rev-vdW-DF2//r2SCAN+rVV10 run on bare β-Si3N4(0001), reaction SiH3* → SiH2* + H* (further dissociation; following SiH3(NiPr2) → SiH3* + NiPr2*; the grafted Si is bonded to one N of the surface), periodic cell with a 1.50 nm² cross section (remark: not checked against measurements) finished: reaction energy = 0.19 eV, reaction energy (to the product, at the best site found) = -1.06 eV
rev-vdW-DF2 on r2SCAN+rVV10 geometries run on amorphous Si2N2O, reaction Si-O + H2S → Si-SH + H-O of one molecule with one Si-O bond, at one 1.64 Å bond picked as typical, with the attacked Si bonded to 1 O and 3 N, and the leaving O to 2 Si at an angle of 114° to the bond (remark: the same calculation in r2SCAN+rVV10 missed its lab check on reaction energies; a learned potential made the glass; other bonds change too; the attacked bond doesn't fully break) finished: reaction energy (from the free gas and the empty glass, negative if favourable) = 2.61 eV
rev-vdW-DF2 run on reaction Mo(cyclo[CCHCHCHCH])(Cp)* → Mo(Cp)* + cyclo[CCHCHCHCH]* on Si-terminated hexagonal MoSi2(10-11) (remark: this method puts whole depositions too far uphill) finished: reaction energy (each species adsorbed separately) = -0.34 eV
r2SCAN+rVV10//rev-vdW-DF2 run on decomposition of surface-bound MoO2I to surface-bound MoOI and oxygen adatom on Mo(111) (remark: this method puts whole depositions too far uphill; a pose with a barely broken bond is lower) finished: reaction energy (each species adsorbed separately) = 0.14 eV
rev-vdW-DF2//r2SCAN+rVV10 run on HfF4(100), ligand transfer F* + Al(CH3)3 → CH3* + AlF(CH3)2, which hands CH3 to a top Hf atom (originally bonded to 6 F; already with 2 CH3 in place of as many F), 1.52 nm² cell (remark: not checked against measurements; the ligand ends on another atom; the product has a lower form) finished: reaction energy (from the separated reactants to the separated products) = 1.19 eV
RPBE//r2SCAN+rVV10 run on amorphous SiO2 with 4.1 OH per nm², reaction O-H* + O-Fe(iPr-amd)* → (O)2Fe* + HiPr-amd (later ligand exchange; following O-H* + Fe(iPr-amd)2 → O-Fe(iPr-amd)* + HiPr-amd; the grafted Fe is bonded to one O of the surface; iPr-amd = N,N'-diisopropylacetamidinato), 1.45 nm² cell (remark: not checked against measurements; one patch of a glass that a learned potential made) finished: reaction energy (to the separated products, at the best site found) = 0.36 eV
rev-vdW-DF2 run on bond-breaking step that turns adsorbed CHNC(CH3)NCH into adsorbed CHNC(CH3)NC plus hydrogen adatom on Al/Ru-terminated RuAl(110) (remark: not checked against measurements) finished: reaction energy (each species adsorbed separately) = -0.58 eV
RPBE//rev-vdW-DF2 run on the reaction Ir(CH2CHCH2)* → Ir(CH2CHCH)* + H* on Si-terminated IrSi(011) (axes b < a < c) precovered with 15.3 Si per nm², 1.57 nm² cell (remark: this method puts whole depositions too far uphill; the surface itself rearranges; an adsorbed state may be short-lived; the layer is metastable) finished: reaction energy (each species adsorbed separately) = 0.35 eV
RPBE//rev-vdW-DF2 run on surface reaction CH3OH* → CH2OH* + H* over Rh(111) at a Me-amd coverage of 2.5 per nm², 1.57 nm² cell, Me-amd: N,N'-dimethylacetamidinate (remark: not checked against measurements) finished: reaction energy (each species adsorbed separately) = 0.50 eV
RPBE//rev-vdW-DF2 run on NiCl dissociation (NiCl* → Ni* + Cl*) on NiSi2(111), Si terminated, at a Ni precoverage of 15.6 per nm², simulation cell of 1.15 nm² in the surface plane (remark: this method puts whole depositions too far uphill) finished: reaction energy (each species adsorbed separately) = 0.68 eV
rev-vdW-DF2 run on CH3C(CH2)OH* dissociating to CH3C(CH)OH* + H* on Al/Cu-terminated η2-CuAl(001) (b < c < a) (remark: not checked against measurements) finished: reaction energy (each species adsorbed separately) = 0.57 eV
rev-vdW-DF2 run on reaction HfH(cyclo[CCHCHCHCH])CpCl* → HfHCpCl* + cyclo[CCHCHCHCH]* on Hf/N-terminated HfN(100) (remark: this method puts whole depositions too far uphill) finished: reaction energy (each species adsorbed separately) = 0.64 eV